First-principles data

1. tetragonal LiAsN2 (space group #122): HSE06 hybrid DFT formation energy -0.18 eV/atom
2. tetragonal GdTeSe2O (space group #129), +3.6% shear deformation between [100] and [001]: r2SCAN meta-GGA net magnetization 1.40 Bohr magnetons per atom
3. monoclinic CaSnP2O8 (space group #12): revTPSS (remark: doubtful: it includes the strain energy of another functional's geometry) formation energy -2.33 eV/atom
4. tetragonal ordered CdSe0.125Te0.875 (space group #115): r²SCAN+D3(BJ)-ATM me* 0.09 m_e
5. tetragonal ordered Cu4Sn0.5Si0.5 (space group #83): optB86b-vdW cell volume per atom 12.8 A^3/atom
6. rhombohedral In2Sb2S3Se3 (space group #160): PET-OMAD-S+D3(BJ) (machine-learned potential) K0 48 GPa
7. tetragonal Hf3Ru2Au (space group #123): HSE06 hybrid DFT (remark: without LO-TO splitting) highest optical phonon frequency at Γ 210 cm-1
8. orthorhombic Ba2PdCu (space group #38): r2SCAN meta-GGA K0 24 GPa
9. rhombohedral ordered Mg0.5Cd0.5O (space group #160): r2SCAN meta-GGA mass per unit volume 4.997 g/cm3, nearest-neighbor distance averaged over all atoms 2.022 Å, unit cell dimension a 3.373 Å, c 17.07 Å, d_min(Cd–any atom) 2.175 Å
10. tetragonal KRb3Pt2H4 (space group #115), -1.6% uniaxial deformation along [100]: r2SCAN meta-GGA elastic strain energy 0.592 meV per atom, uniaxial normal stress (compression negative) -0.455 GPa
11. CaGa2Se2Te2 (space group C2): PET-OMAD-S (machine-learned potential) modulus of rigidity (Hill average) 7.44 GPa, polycrystalline Young's modulus (Hill) 19.01 GPa, νH 0.277, longitudinal acoustic velocity (polycrystalline average) 2.218 km/s, polycrystalline shear wave velocity 1.232 km/s, Debye temperature from elastic wave velocities 133.5 K
12. trigonal GaAl3As3Sb (space group #156), +2.4% (0001) biaxial strain: PET-MAD-S 1.6 (machine-learned potential) elastic strain energy 12.01 meV per atom, average in-plane stress (tensile positive) 3.166 GPa
13. monoclinic In2O3 (space group #12), with the lattice vectors of Y2O3: PBE0 computed lowest direct bandgap 2.208 eV [experimental value: unstrained In2O3 (Ia-3): band gap = 2.6 eV]
14. cubic SrZrF6 (space group #225): r2SCAN meta-GGA static dielectric constant ε0 5.1
15. cubic CrIr3 (space group #221): r2SCAN meta-GGA cell volume per atom 13.8 A^3/atom
16. tetragonal Ni2Cu2Al (space group #139): r²SCAN+rVV10 electronic density of states near the Fermi level (within about 0.2 eV) 0.410 states/eV per atom
17. triclinic BaCaSn (space group #2): BEEF-vdW (remark: doubtful: it relaxed to a cell whose proportions differ from the given one's by over 8%) cell volume per atom 39.7 A^3/atom
18. tetragonal ordered ZrSe0.75S0.25 (space group #107): vdW-DF3-opt1 formation energy -1.41 eV/atom
19. monoclinic Mg2Zn3Se3TeS (space group #8): GGA-PBEsol polycrystalline shear wave velocity 2.199 km/s, Debye temperature from elastic wave velocities 254.0 K
20. orthorhombic TaNb3V4Al4 (space group #25), +1% biaxial (001) strain at constant perpendicular cell length: r2SCAN meta-GGA (remark: without LO-TO splitting) highest optical phonon frequency at Γ 504 cm-1
21. HfIr2Si2 (space group I4/mmm): GGA-PBEsol lowest zone-centre optic mode frequency (negative when imaginary) 79.41 cm-1
22. tetragonal CuTi2Sb3 (space group #115): WC electronic density of states near the Fermi level (within about 0.4 eV) 0.743 states/eV per atom
23. Sb2OSSe (space group C2/m): rVV10 (remark: doubtful) hole conductivity effective mass (directional harmonic mean) 0.575 m_e
24. LaY2NC2 (space group P-3m1), +1% biaxial strain in the (0001) plane: r²SCAN-L cell volume per atom 17.2 A^3/atom